With HSE06, we obtain for Al6PtNiCo4 in C2/m, No. 12 (remark: doubtful) a formation energy referenced to the Cmmm phases of Co2PtAl3 and Co2NiAl3 of -67.26 meV atom⁻¹.